formula & symmetry & system & theory & remark & result \\
\hline
TaW7 & P2/m, #10 & -2.25% uniaxial strain along [001] & WC & - & DOS within ~0.2 eV of E_F 0.404 states/eV per atom \\
La2BiAlO6 & P4/mmm, #123 & - & DFT-r2SCAN & - & DOS within ~0.2 eV of E_F 0.133 states/eV per atom \\
Cd2AsI & R-3m, #166 & - & DFT-PBE & - & DOS within ~0.2 eV of E_F 0.241 states/eV per atom; average v_F 5.745 10⁵ m/s \\
NbZrCN & R3m, #160 & at 10 GPa & DFT-PBEsol & - & DOS within ~0.2 eV of E_F 0.322 states/eV per atom; average v_F 6.811 10⁵ m/s \\
alpha-Ti & P63/mmc, #194 & +2.25% uniaxial strain along [0001], other dimensions held & DFT-PBE & - & DOS within ~0.2 eV of E_F 1.139 states/eV per atom; average v_F 2.610 10⁵ m/s; strain energy 5.038 meV per atom; stress along the uniaxial loading direction (positive for tension) 4.150 GPa \\
Ag2CuIn & P3m1, #156 & +1.5% biaxial strain in the (0001) plane, other dimensions held & DFT-PBEsol & doubtful: the k-mesh, or the interpolation on it, may be too coarse & DOS within ~0.2 eV of E_F 0.312 states/eV per atom \\
Co4Al3Fe & P4/mmm, #123 & +3% biaxial strain in the (100) plane, other dimensions held & DFT (LDA) & - & DOS within ~0.2 eV of E_F 0.421 states/eV per atom; DOS spin polarization near E_F 39.20 %; highest spin magnetic moment among all atomic sites 2.870 μ_B \\
PbGe & F-43m & - & rev-vdW-DF2 & - & DOS within ~0.2 eV of E_F 0.184 states/eV per atom; average v_F 8.063 10⁵ m/s \\
ordered NbAs0.5P0.5 & Imm2, #44 & +2% biaxial strain in the (001) plane & RPBE & doubtful & DOS within ~0.2 eV of E_F 0.201 states/eV per atom \\
CuZnPb2O6 & R3, #146 & - & PW91 & - & DOS within ~0.2 eV of E_F 0.603 states/eV per atom \\
CoRh & Cmcm & - & DFT-PBEsol & not the ground state & DOS within ~0.2 eV of E_F 1.470 states/eV per atom; average v_F 2.072 10⁵ m/s; DOS spin polarization near E_F 12.35 %; G_H 103.3 GPa; E_Hill 269.9 GPa; highest spin magnetic moment among all atomic sites 1.720 μ_B \\
MgCuO2 & P4mm, #99 & - & DFT (LDA) & - & DOS within ~0.2 eV of E_F 0.178 states/eV per atom; average v_F 6.433 10⁵ m/s \\